| crystal | system | functional | remark | result |
|---|---|---|---|---|
| amorphous HfO2 with 6.7 OH per nm² | reaction Hf(NMe2)4 → HfC8H24N4(H)* (in which the surface's O-H bond parts, with what it took from the surface in brackets; Hf(NMe2)4 = tetrakis(dimethylamido)hafnium) at a full inhibitor layer of 1-hexyne (bound by BuCCH + OH* → C6H9* + H2O; 5.0 per nm²), less one molecule per cell,, 1.19 nm² cell | HSE06-D3(BJ)//r2SCAN+rVV10 | not checked against measurements; one patch of a glass that a learned potential made | reaction energy from the separated reactants to the adsorbed products -0.75 eV |
| pristine cubic TaN(100), distorted | (benzene)(1,3-cyclohexadiene)ruthenium adsorbed, surface cell area 1.54 nm² | optB88-vdW//r2SCAN+rVV10 | not checked against measurements; a structure isn't fully relaxed; crowded by its periodic images; its electronic state is in doubt; the adsorbed molecule has a nearly broken bond; the ideal slab's distortion is peculiar to this cell | adsorption energy of the intact molecule, negative when bound -2.93 eV |
| amorphous Al<sub>2</sub>O<sub>3</sub> with 7.2 OH per 100 Å² of surface | reaction MoCl5 → MoCl4* + Cl* at a full inhibitor layer of phenylphosphonic acid (bound by PhPO3H2 + OH* → PC6H6O3* + H2O; 3.6 per nm²), 10 Pa gas pressure, 1.11 nm² cell | transition-state theory on optB88-vdW//r2SCAN+rVV10 | not checked against measurements; a higher saddle may lie on the way; an unconfirmed saddle; one patch of a glass that a learned potential made; the slab has a lower form; with estimated vibrations | log10(k/s⁻¹) from the adsorbed state at 400 °C -11.8 |
| clean (110) surface of tungsten | reaction Hf(NEtMe)4 → Hf(NEtMe)3* + NEtMe* (Hf(NEtMe)4 = tetrakis(ethylmethylamido)hafnium) at a full inhibitor layer of butanethiol (bound by BuSH → C4H9S* + ½ H2; 6.1 per nm²), less one molecule per cell,, 10 Pa gas pressure, 1.48 nm² cell | transition-state theory on rev-vdW-DF2//r2SCAN+rVV10 | not checked against measurements; from a constrained structure, not a true saddle; the final products' energy is unknown; the reference layer relaxed to a lower form; with estimated vibrations | log10(r<sub>net</sub> / s⁻¹) per site at 150 °C, competing reactions neglected -88.5; log10(r<sub>net</sub> / s⁻¹) per site at 250 °C, competing reactions neglected -73.0; log10(r<sub>net</sub> / s⁻¹) per site at 350 °C, competing reactions neglected -62.4 |
| θ-TaN(0001), with a full layer of NH in the places of the next N versus amorphous HfO2 with 6.7 OH per nm² | initial uptake of tetrakis(dimethylamido)hafnium with no inhibitor, at 10 Pa precursor | transition-state theory on optB88-vdW//r2SCAN+rVV10 (no better than guessing on published processes) | r2SCAN+rVV10 missed its lab check on sticking probabilities; first steps on ideal surfaces, not a film's selectivity; one patch of a glass that a learned potential made; this approach missed its lab check on selectivity | log10 relative uptake rate of TaN with a NH adlayer with respect to HfO<sub>2</sub> at 150 °C -9.3; log10 relative uptake rate of TaN with a NH adlayer with respect to HfO<sub>2</sub> at 250 °C -9.6; log10 relative uptake rate of TaN with a NH adlayer with respect to HfO<sub>2</sub> at 350 °C -9.8 |
| clean (111) surface of copper | reaction Hf(NMe2)4 → C8H23HfN4* + H* (by C-H scission; Hf(NMe2)4 = tetrakis(dimethylamido)hafnium) at a full inhibitor layer of 1,3-diisopropylimidazol-2-ylidene (bound by IiPr → IiPr*; 1.3 per nm²), 10 Pa gas pressure, 1.48 nm² cell | transition-state theory on r2SCAN+rVV10 | not checked against measurements; with estimated vibrations | k<sub>B</sub> T² d ln k/dT for the reaction from the adsorbed state at 250 °C 1.38 eV; log10 of the attempt frequency for reaction from the adsorbed state in s⁻¹ at 250 °C 9.9; log10(k/s⁻¹) from the adsorbed state at 250 °C -3.4; log k<sub>b</sub> (base 10, backward reaction, s⁻¹) at 250 °C 9.6; log10 of the reaction probability at 250 °C -14.8 |
| methylated amorphous SiO2 (a model of SiOCH), with 2.8 Si-CH3 and 1.4 OH per nm² | reaction O-H* + Ru(acac)2(CO)2 → O-Ru(acac)(CO)2* + Hacac (Ru(acac)2(CO)2 = bis(acetylacetonato)dicarbonylruthenium) at a full inhibitor layer of acetic acid (bound by AcOH + OH* → C2H3O2* + H2O; 0.7 per nm²), 1.45 nm² cell, gas at 10 Pa | transition-state theory on r2SCAN+rVV10 | not checked against measurements; crowded by its periodic images; from a constrained structure, not a true saddle; one patch of a glass that a learned potential made; the slab may have a lower form; the top may be a constrained point on the way into the layer; with estimated vibrations | k<sub>B</sub> T² d ln k/dT for the reaction from the adsorbed state at 250 °C 1.95 eV; log10 of the attempt frequency for reaction from the adsorbed state in s⁻¹ at 250 °C 11.7; log10(k/s⁻¹) from the adsorbed state at 250 °C -7.1 |
| bare TiN(100) | reaction C2H5S* → C2H4 + SH* at a full inhibitor layer of diethyl disulfide (bound by Et2S2 → 2 C2H5S*; 2.8 per nm²), 1.78 nm² cell | transition-state theory on optB88-vdW//r2SCAN+rVV10 | r2SCAN+rVV10 missed its lab check on layers' densities and losses; a lower path may exist; with estimated vibrations | Arrhenius activation energy for the forward reaction (250 °C) 1.84 eV; log10 of the forward rate constant in s⁻¹ at 250 °C -3.3; log k<sub>b</sub> (base 10, backward reaction, s⁻¹) at 250 °C 3.5 |
| β-Si3N4(0001) with 6.0 Si-H and 6.0 NH per nm² | MoF6 adsorbed, 1.50 nm² cell | r2SCAN+rVV10 | includes a rearrangement of the surface; the adsorbed molecule has a nearly broken bond | change in the cell's dipole moment on adsorption (positive if its positive end points outward) -1.57 e Å; vibrational zero-point term in the adsorption energy 0.09 eV; harmonic adsorption entropy at 250 °C and 1 bar -145 J/(mol K) |
| H-covered Ru(0001) (1 ML, fcc sites) | reaction MoF6 → MoF5* + F*, surface cell area 1.01 nm² | rev-vdW-DF2//r2SCAN+rVV10 | r2SCAN+rVV10 missed its lab check on barriers; the saddle may be that of another motion | transition-state energy relative to the separated reactants 1.22 eV |
| (3 OH + 1 H<sub>2</sub>O) per 4 top Ga atoms on GaN(0001) | reaction MoCl5 → MoCl5* (in which the surface's O-H bond parts), 10 Pa gas pressure, 1.05 nm² cell | transition-state theory on rev-vdW-DF2//r2SCAN+rVV10 | this method missed its lab check on sticking probabilities; a lower, reacted state exists; from a constrained structure, not a true saddle; includes a surface proton's move; the polar slab has an unscreened field; the product can fall back, so it assumes a further step that takes 1 s; the slab has a lower form; with estimated vibrations | log10(r<sub>net</sub> / s⁻¹) per site at 150 °C, competing reactions neglected -5.0; log10(r<sub>net</sub> / s⁻¹) per site at 250 °C, competing reactions neglected -4.3; log10(r<sub>net</sub> / s⁻¹) per site at 350 °C, competing reactions neglected -5.9; log10(r<sub>net</sub> / s⁻¹) per site at 450 °C, competing reactions neglected -7.3 |
| hydroxylated monoclinic ZrO<sub>2</sub>(-111) (4.5 bridging OH per nm²) bearing the product of O-H* + MoO<sub>2</sub>Br<sub>2</sub> → O-MoO<sub>2</sub>Br* + HBr | reaction MoO2Br* + H2 → (MoO2Br·H2)* (with its H-H bond parted), surface cell area 1.33 nm² | optB88-vdW//r2SCAN+rVV10 | not checked against measurements | activation barrier relative to the adsorbed state 1.81 eV; transition-state energy relative to the separated reactants 1.63 eV |
| disordered RuO<sub>2</sub> on Ru(0001) with 3.8 OH nm⁻², a model of ruthenium's native oxide, versus a-SiO<sub>2</sub> with 4.1 OH nm⁻² | initial uptake of isopropoxodimethylaluminium with no inhibitor, at 10 Pa precursor | transition-state theory on rev-vdW-DF2//r2SCAN+rVV10 (no better than guessing on published processes) | this method missed its lab check on sticking probabilities; first steps on ideal surfaces, not a film's selectivity; one patch of a glass that a learned potential made; the reference surface relaxed to a lower form; the slab has a lower form; this approach missed its lab check on selectivity; uptake on SiO2 may be too high; uptake on oxidised Ru may be too high | decades of uptake selectivity, oxidised Ru over SiO<sub>2</sub>, at 150 °C 0.0; decades of uptake selectivity, oxidised Ru over SiO<sub>2</sub>, at 250 °C 0.0; decades of uptake selectivity, oxidised Ru over SiO<sub>2</sub>, at 350 °C 0.0 |
| clean (111) surface of platinum | reaction C4H9S* + H2O → BuSH + OH* at a full inhibitor layer of butanethiol (bound by BuSH → C4H9S* + ½ H2; 5.4 per nm²), 10 Pa gas pressure, 1.67 nm² cell | transition-state theory on r2SCAN+rVV10 | this method missed its lab check on layers' densities and losses; the loss may only thin the layer; the reference surface relaxed to a lower form | log10(r<sub>net</sub> / s⁻¹) per site at 150 °C, competing reactions neglected -18.1; log10(r<sub>net</sub> / s⁻¹) per site at 250 °C, competing reactions neglected -14.5; log10(r<sub>net</sub> / s⁻¹) per site at 350 °C, competing reactions neglected -12.0; log10(r<sub>net</sub> / s⁻¹) per site at 450 °C, competing reactions neglected -10.2 |
| amorphous Si2N2O with 1.7 NH2, 3.4 OH and 3.4 NH per nm² | bis(cyclopentadienyl)ruthenium adsorbed, 1.18 nm² cell | r2SCAN+rVV10 | one patch of a glass that a learned potential made; the slab has a lower form | change in the cell's dipole moment on adsorption (positive if its positive end points outward) 0.28 e Å; vibrational zero-point term in the adsorption energy 0.04 eV; harmonic adsorption entropy at 250 °C and 1 bar -164 J/(mol K) |
| Si(110) covered by a monolayer of hydrogen (one atom bound to each uppermost Si) | reaction Si-H* + HfCp(NMe2)3 → Si-Hf(NMe2)3* + CpH (HfCp(NMe2)3 = (cyclopentadienyl)tris(dimethylamido)hafnium), surface cell area 1.25 nm² | optB88-vdW//r2SCAN+rVV10 | not checked against measurements | E(separated products) − E(separated reactants) 0.53 eV |